- Cs₅F₄Cl (#12): DFT (PBEsol) ΘD (elastic) 150.2 K
- intermetallic Fe₂CoNi₄ (#139): DFT (PBEsol) ΘD (elastic) 493.0 K